DFT results

formula; symmetry; system; functional; lowest optical phonon at the zone centre (negative if imaginary) [cm⁻¹]
In2GaAs3; Imm2; +2% biaxial strain in the (001) plane; SevenNet-l3i5 (machine-learned potential); 58.14